1. Sc2PO (R-3m): PBEsol formation energy -2.18 eV per atom
2. tetragonal Cu<sub>2</sub>GaZn<sub>3</sub> (P-4m2): GAM formation energy 0.25 eV per atom